CoAl6Ge2 in P-6, -4.5% uniaxial strain along [11-20], other dimensions held
functional: PBEsol+DMFT
largest lasting moment of a d shell in the paramagnet: 0.052 μB
largest instantaneous moment of a d shell: 1.292 μB
mass enhancement of the quasiparticles: 1.053

VCr2MgB4 in Pmmm
functional: PBEsol+DMFT
largest lasting moment of a d shell in the paramagnet: 0.311 μB
largest instantaneous moment of a d shell: 1.953 μB
mass enhancement of the quasiparticles: 1.314

tetragonal Ga2Ru4MnMg in P4/mmm, No. 123, at 5 GPa
functional: PBEsol+DMFT
largest lasting moment of a d shell in the paramagnet: 2.718 μB
largest instantaneous moment of a d shell: 3.069 μB

tetragonal GaNiY2 in P4/mmm, No. 123, on the lattice of Sc2NiGa
functional: PBEsol+DMFT
largest lasting moment of a d shell in the paramagnet: 0.070 μB
largest instantaneous moment of a d shell: 1.017 μB
mass enhancement of the quasiparticles: 1.091